Relaxed structures from a DFT study of Zn on Ga's site next to a vacancy of O in InGaZnO4 (P2/m); Ga and Zn ordered in rows, on the O site with 2 Ga and 2 Zn at a mean 1.99 Å

They can include metastable forms, forms that only their symmetry keeps from distorting, and reference structures, such as a clean host or a free molecule. Many lattices were held, and may come from another functional. Learned potentials proposed many of the starting structures, and made any amorphous part.

A supercell with the defect (23 Ga, 24 In, 95 O and 25 Zn atoms, net moment 1 μB), relaxed in HSE06:
167
Lattice="-6.6269 -7.6318 8.5523 -6.6422 7.5823 -8.6074 -3.3892 -9.5682 -8.6349" pbc="T T T"
Zn -10.024 -1.98 -17.214
O -9.975 -2.074 -15.014
Ga -8.357 -2.939 -14.738
O -13.325 -5.791 -12.85
O -6.693 -5.786 -12.778
O -8.356 -2.928 -12.794
O -10.011 -5.775 -12.683
O -11.661 -2.924 -12.669
O -9.993 -0.065 -12.749
O -8.313 2.785 -12.707
In -11.677 -4.838 -11.674
In -8.358 -4.827 -11.683
In -10.005 -1.968 -11.674
In -6.691 -1.965 -11.68
In -8.348 0.885 -11.664
O -11.727 -6.767 -10.691
O -6.719 -3.877 -10.67
O -8.346 -1.033 -10.665
O -8.37 -6.723 -10.561
O -10.009 -3.877 -10.559
Zn -11.676 -6.734 -8.706
Zn -6.694 -3.853 -8.684
Zn -8.336 -1.008 -8.683
Ga -13.358 -9.609 -8.633
Ga -6.727 -9.597 -8.623
Ga -8.372 -6.739 -8.615
Zn -5.025 -6.717 -8.606
Ga -10.013 -3.876 -8.616
Ga -5.03 -1.002 -8.597
Ga -6.676 1.851 -8.603
O -6.771 -7.722 -8.453
O -8.407 -4.854 -8.411
O -10.053 -1.997 -8.419
O -6.715 3.729 -8.405
O -13.449 -7.69 -8.338
O -9.979 -7.661 -8.331
O -11.614 -4.8 -8.321
O -4.982 -4.751 -8.332
O -6.627 -1.916 -8.29
O -8.28 0.934 -8.295
O -13.389 -9.616 -6.485
O -6.737 -9.605 -6.469
O -8.404 -6.751 -6.467
O -10.039 -3.887 -6.455
O -11.687 -1.044 -6.468
O -8.343 4.685 -6.454
O -9.961 -9.553 -6.365
O -11.598 -6.697 -6.372
O -5.078 -6.626 -6.408
O -3.398 -3.886 -6.438
O -13.245 -3.832 -6.363
O -5.045 -1.011 -6.429
O -6.692 1.841 -6.442
O -6.621 -3.804 -6.34
O -8.266 -0.963 -6.34
O -9.909 1.885 -6.325
O -4.911 4.747 -6.3
Ga -8.341 -10.519 -6.179
Ga -9.994 -7.675 -6.158
Ga -11.637 -4.814 -6.163
Ga -8.29 0.918 -6.151
Zn -11.678 -10.541 -6.084
Zn -13.347 -7.658 -6.125
Zn -6.699 -7.666 -6.057
Zn -3.431 -7.695 -6.114
Zn -8.329 -4.812 -6.075
Ga -5.022 -4.792 -6.135
Zn -9.98 -1.953 -6.053
Ga -6.65 -1.928 -6.136
Zn -5.042 -10.54 -6.049
Zn -3.342 -1.94 -6.041
Zn -4.99 0.925 -6.033
Zn -6.639 3.777 -6.038
O -8.347 -10.507 -4.229
O -13.307 -7.671 -4.151
O -10.002 -7.678 -4.218
O -11.645 -4.822 -4.223
O -5.014 -4.793 -4.192
O -13.295 -1.956 -4.203
O -6.662 -1.936 -4.192
O -8.287 0.909 -4.203
O -10.014 -13.381 -4.12
O -11.632 -10.542 -4.096
O -6.66 -7.653 -4.07
O -8.305 -4.792 -4.085
O -9.956 -1.923 -4.065
O -3.307 -1.917 -4.058
O -11.607 0.897 -4.095
O -4.961 0.949 -4.049
In -8.347 -12.413 -3.189
In -9.936 1.858 -3.159
In -11.662 -12.455 -3.068
In -9.998 -9.58 -3.092
In -6.682 -9.564 -3.064
In -11.653 -6.727 -3.114
In -8.332 -6.711 -3.087
In -5.009 -6.701 -3.075
In -13.298 -3.878 -3.118
In -9.978 -3.856 -3.089
In -6.662 -3.844 -3.079
In -3.346 -3.837 -3.082
In -8.307 -0.988 -3.061
In -4.991 -0.978 -3.076
In -11.629 -0.997 -3.044
In -1.672 -0.97 -3.01
In -6.636 1.878 -3.049
In -3.319 1.888 -3.01
O -11.669 -14.38 -2.077
O -8.333 -14.327 -2.084
O -6.734 -11.503 -2.081
O -8.363 -8.629 -2.086
O -10.009 -5.778 -2.1
O -3.369 -5.734 -2.062
O -11.656 -2.932 -2.099
O -5.019 -2.895 -2.075
O -6.663 -0.042 -2.065
O -9.953 -11.499 -1.969
O -11.655 -8.629 -1.993
O -13.303 -5.783 -1.999
O -6.662 -5.747 -1.957
O -8.311 -2.892 -1.954
O -5.021 -8.605 -1.943
O -1.678 -2.897 -1.943
O -9.95 0.008 -1.943
O -3.338 -0.027 -1.936
Ga -8.347 -14.336 -0.243
Zn -6.677 -11.47 -0.097
Zn -8.329 -8.613 -0.1
Zn -9.977 -5.763 -0.113
Zn -3.346 -5.735 -0.085
Zn -11.62 -2.922 -0.109
Zn -4.996 -2.883 -0.096
Zn -6.64 -0.028 -0.08
Ga -10.004 -11.493 -0.026
Ga -5.027 -8.613 -0.005
Ga -6.675 -5.754 -0.018
Ga -8.326 -2.898 -0.009
Ga -1.684 -2.879 0.008
O -10.044 -9.61 0.163
O -11.694 -6.754 0.151
O -5.063 -6.725 0.198
O -6.71 -3.871 0.196
O -8.358 -1.011 0.19
O -1.736 -1.003 0.167
O -9.851 -15.207 0.33
O -8.386 -12.533 0.271
O -6.628 -9.538 0.281
O -8.27 -6.677 0.285
O -9.915 -3.834 0.279
O -3.293 -3.799 0.318
O -11.538 -0.991 0.251
O -4.939 -0.953 0.32
O -8.348 -2.905 2.14
O -8.254 -8.572 2.241
O -6.698 -5.767 2.156
O -9.9 -5.721 2.246
O -4.919 -2.837 2.291
Ga -3.302 -3.81 2.444
Zn -8.307 -12.456 2.481
Ga -6.644 -9.537 2.464
Ga -8.294 -6.693 2.451
Zn -4.989 -6.689 2.523
Ga -9.931 -3.845 2.464
Zn -6.643 -3.826 2.524
O -8.307 -6.704 4.398
In -6.65 -5.745 5.482
O -6.655 -7.627 6.555
